PBEsol predicts that an fcc Cu bicrystal with substitutional Ru at its Σ5 (210)[001] symmetric tilt boundary (one Ru atom per 0.14 nm² of boundary, pulled along its normal at 0 K with the lateral lattice held, 30-site bicrystal 3.6 Å across at its narrowest with boundaries 12 Å apart, strain counted from the clean bicrystal's length, tension positive) has a σn at ε = 18% of 21.3 GPa, a σn at ε = 21% of 22.5 GPa, a σn at ε = 24% of 23.1 GPa, a σn at ε = 27% of 23.3 GPa, a σn at ε = 28.5% of 23.3 GPa and a σn at ε = 29.25% of 23.3 GPa.